First-principles data

With DFT (PBEsol), we obtain for Mg5Cd (Amm2) a B0 of 41 GPa.

With DFT (r2SCAN), we obtain for ZrIr2Pd (P4/mmm) a B0 of 254 GPa.